DFT results

gas-phase reaction CdH2 → CdH + H by PBE0-D3(BJ) -> interatomic distance from cadmium to the hydrogen atom of the leaving ligand in the reactant 1.678 Å, total Wiberg-Mayer bond order to the leaving ligand 0.51, relaxed stretching force constant of the bond being broken 196 N/m, total Bader charge of the departing ligand in the reactant complex -0.33 e, electronic dissociation energy to frozen fragments 306 kJ mol⁻¹